Formula; Space group; Functional; Result
ordered Mg0.5Zn0.5O; No. 123; DFT (PBEsol); static permittivity 16.1
MoPtSe4; P-6m2; DFT-LDA; volume 19.7 Å³/atom
tin tungsten selenide SnWSe4; No. 10; TPSS; density of states within about 0.2 eV of the Fermi level 0.379 states/eV per atom
magnesium indium arsenide MgIn2As2; No. 166; PET-MAD-S 1.6 (machine-learned potential); elastic constant C44 20.24 GPa